According to WC, PtSi4 in Ccce has an electronic DOS in a window of about ±0.2 eV centered on the Fermi energy of 0.114 states/eV per atom.
At the r²SCAN level, LiAgBa₂Te₂F₂ in P4̄m2 shows an average volume per atom of 25 Å³/atom.